compound  space group  case  theory  remark  result
β-Si3N4(0001) with 6.0 NH2 and 6.0 NH per nm²  -  Hf atom (in C4H12HfN2; bonded to 2 N, and to 3 N of the surface) of the adsorbed product of the step N-H* + N-Hf(NMe2)3* → (N)2Hf(NMe2)2* + HNMe2 (earlier: Hf(NMe2)4 binds at N-H and loses NMe2 as HNMe2), coverage 0.67 per nm²  HSE06 ΔSCF on r²SCAN+rVV10 geometries  not checked against measurements; the product may have lower forms; less sure for a transition metal in a compound  change in hafnium 4f7/2 binding energy from Hf bound to 4 N in tetrakis(dimethylamino)hafnium gas -0.97 eV
amorphous 2:2:1 indium-gallium-zinc oxide  -  O atom (bonded to 1 In and 2 Ga at 1.84 to 2.17 Å), defect-free, melt-quenched sample 7  r²SCAN with semicore states  such values missed their lab check; a learned potential made the glass  electric quadrupole coupling constant C_Q of the O-17 nucleus 5.35 MHz
wurtzite AlN  P63mc  interstitial C, charge 0, spin 1, about Cs symmetry, nucleus: N with 4 Al at 1.86 to 1.90 Å, 2.98 Å from the atom with the most spin, mean of 2 alike  r²SCAN on HSE06 geometries  the ground state is unsure  ¹⁴N nuclear quadrupole coupling constant -0.45 MHz; N↑ − N↓ in the atom's Voronoi cell 0.030 electrons
amorphous 1:4:1 indium-gallium-zinc oxide  -  O atom (bonded to 2 In and 2 Ga at 1.90 to 2.39 Å), defect-free, melt-quenched sample 1  DFT-r2SCAN  such values missed their lab check; a learned potential made the glass; the sign means little, as η is near 1  electric quadrupole coupling constant C_Q of the O-17 nucleus 2.39 MHz; asymmetry parameter of the nuclear quadrupole interaction 0.94
(10-14) facet of MgCl2  -  top Mg atom (originally bonded to 5 Cl) carrying 2 Me2amd (the surface has 2 Cl fewer; Me2amd = N,N'-dimethylacetamidinate), 1.56 nm² supercell  r²SCAN+rVV10  -  Mg Bader charge 1.74 e; sum of the Bader charges of the ligands -1.69 e; outward relaxation of the Mg atom 0.53 angstrom; shortest Mg–surface bond length 2.53 angstrom; number of bonds still linking the Mg atom to the surface 3
low-density a-InGaZnO4 (ρ = 5.24 g/cm³)  -  O atom (neighbours Ga at 1.87 Å (which has 4 O), Ga at 1.91 Å (5 O), In at 2.14 Å (4 O); 3.65 Å from the defect) at an O vacancy (charge 0; the missing O was bonded to 2 In and 2 Zn; nearest metals In at 2.1 Å, In at 2.1 Å, Zn at 2.5 Å, Zn at 2.6 Å and Ga at 3.7 Å)  r²SCAN ΔSCF  not checked against measurements; a learned potential made the glass; includes a lasting rearrangement of the glass  O 1s XPS binding energy shift vs. the mean over O atoms in the defect-free film -0.52 eV
wurtzite-type AlN with zinc substituted on 8.33% and titanium on 8.33% of the cation sites  -  (0001) film, -3% epitaxial strain, one Al40Zn4Ti4N48 SQS supercell, single-domain state  DFT-PBEsol  not checked against measurements  elastic tensor component C11 391 GPa; elastic tensor component C12 177 GPa; elastic tensor component C13 123 GPa; elastic tensor component C33 389 GPa; elastic tensor component C44 85 GPa
O vacancy with added 2 F near the interface of Al2O3 on Al0.25Ga0.75N(0001)  -  1.1 Å into amorphous Al2O3 from interface 2 (N face, (000-1), of Al0.25Ga0.75N)  DFT-HSE06  one site in one model; the defect moves or rebonds away from this site; not checked against measurements  binding energy (positive if bound) relative to 2 separate atoms of interstitial F 5.2 Å into the amorphous Al2O3 (Fermi level at mid-gap of Al0.25Ga0.75N) 3.21 eV; binding energy (positive if bound) relative to 2 separate atoms of interstitial F 5.2 Å into the amorphous Al2O3 (Fermi level at the CBM of Al0.25Ga0.75N) -0.51 eV
the gas-phase reaction GaH2(NHtBu) → GaH + tBuNH2  -  -  transition-state theory on r²SCAN-D4//PBE0-D3(BJ)  not checked against measurements  log10 of the HPL rate constant k∞ in s⁻¹ at 200 °C -11.7; log10 of the HPL rate constant k∞ in s⁻¹ at 300 °C -7.3; log10 of the HPL rate constant k∞ in s⁻¹ at 400 °C -4.1
non-crystalline HfO2 layer over a non-crystalline SiO2 underlayer  -  Hf atom (bonded to 6 O at 1.94 to 2.27 Å; 3.5 Å from the defect's centre; 1.2 Å into the amorphous HfO2 from the interface) at interstitial H (charge +1; 4.6 Å into the amorphous HfO2 from the interface) in a stack  HSE06 ΔSCF  atoms' shifts narrowly missed their lab check; one small model of the interface; the frozen core made Hf's shifts 21% too large in test molecules  Hf 4f binding energy shift with respect to the same atom without the defect 0.28 eV
TiO2(101) (anatase, clean surface)  -  ordered monolayer of the phosphonic acid C12H11O3P (R-PO(OH)2 → RPO3H* + H*, R = biphenyl-4-yl, H* on a surface anion), coverage 5.17 molecules nm⁻², 2 per surface cell  optB88-vdW on rev-vdW-DF2 geometries  not checked against measurements; not every molecule is bonded to the surface; protons moved, so the layer isn't quite the equation's product  grafting energy per molecule from the vapour onto the ungrafted surface (favourable when negative) -2.35 eV
pristine monoclinic ZrO2(-111)  -  ligand transfer O* + SF4 → O-SF3* + F*, which hands F to a top Zr atom (originally bonded to 6 O), 1.33 nm² supercell  r²SCAN+rVV10  -  new fluorine–zirconium bond length in the product 1.96 angstrom; new sulfur–oxygen bond length in the product 1.68 angstrom
gaseous Zr(MeCp)H3  -  -  PBE0-D3(BJ)  -  magnitude of the dipole moment 1.87 D; highest occupied molecular orbital eigenvalue, ε_HOMO -7.47 eV; theoretical frontier orbital energy gap 5.92 eV; zero-point vibrational energy 340.4 kJ mol⁻¹; entropy at 298 K and standard pressure 374 J/(mol K); harmonic IR peak position of the most intense band 1606 1/cm
sinoite (Si2N2O)  -  antisite nitrogen on the oxygen sublattice (NO), charge 0, spin 1/2, about Cs symmetry, nucleus: Si with 1 O at 1.62 Å and 3 N at 1.72 to 1.73 Å, 3.87 Å from the atom with the most spin, mean of 2 alike  DFT-HSE06  the isotropic part lacks core polarization  ²⁹Si a_iso 1.28 MHz; axial spin-dipolar term b of the ²⁹Si A-tensor (A∥ = a_iso + 2b) -0.30 MHz
diamond cubic Si  Fd-3m  Ga on Si's site next to interstitial Mn, in its lowest form at each charge  DFT-r2SCAN  -  relaxation volume of the defect with charge 0 7.6 Å3; lowest (most negative or least positive) strain derivative of the formation energy among defect orientations, (001) biaxial tension, q = 0 -66 meV/%; max. slope of formation energy vs. (001) biaxial tensile strain across orientational variants of the defect, charge 0 -54 meV/%; lowest slope of formation energy vs. tensile strain among defect orientations, uniaxial stress along [110], charge 0 -31 meV/%; strain derivative of the defect formation energy for uniaxial stress along [110] (tensile strain positive), charge state 0, maximum over defect orientations -21 meV/%
gas-phase reaction TeCl(OiPr) → TeCl + OiPr  -  -  ωB97M(2)//PBE0-D3(BJ)  not checked against measurements; spin-orbit coupling is treated only roughly  bond dissociation enthalpy, ΔH_298 235.9 kJ mol⁻¹